First-principles data

compound; space group; case; method; remark; result; experiment
RbKGeF₆ (112̄0); P3m1; 5.9 Å thick film; HSE06@PBE; -; calculated VBM–CBM gap 7.66 eV; -
GaAlInP₂As; Cm; -; GGA-PBEsol; -; incompressibility 73 GPa; -
Au₉Cd₃Sn₂Pb; R3; -; GGA-PBEsol; -; calculated VBM–CBM gap 0.00 eV; -
Nb₂MnCoSb₂; R3m; Pt_{Co} defect, on 1 of 4 sublattice sites; LDA; doubtful: it includes the strain energy of another functional's geometry; substitution energy 0.41 eV; -
GeSb2Se2Te2; R3m; sheet, 2 layers; LDA; doubtful; E_vac − EF 5.49 eV; -
zirconium nickel tin half-Heusler (110); -; 4.3 Å thick film; CHGNet 0.3.0 (machine-learned potential); -; γ_surf 1.12 J/m2; -
Sr2HfZrO6; C2/m; -; MS2; doubtful: it includes the strain energy of another functional's geometry; enthalpy of mixing ΔH_mix from the Imma end members SrHfO₃ and SrZrO₃ 0.105 meV per atom; -
A-type lanthanum oxide (0001); -; 18.6 Å thick film; revPBE; -; electron affinity 1.23 eV; La2O3 (P-3m1): electron affinity 1.9 eV